Computed values

ScAgTe₂ (space group R3m) | PET-OMAD-S+D3(BJ) (machine-learned potential) | energy relative to the P-3m1 structure: 62.69 meV/atom